compound	system	theory	remark	axial ⁹¹Zr hyperfine coupling b (A∥ = a + 2b) [MHz]
monoclinic zirconium oxide	complex formed by O-site N and Zr-site Y, charge +1, spin 1/2, on the O site with 3 Zr at a mean 2.09 Å, about C1 symmetry, nucleus: Zr with 6 O at 2.07 to 2.28 Å and 1 N at 2.28 Å, 2.28 Å from the atom with the most spin	DD-PBE0 on HSE06 geometries	the isotropic part lacks core polarization	0.64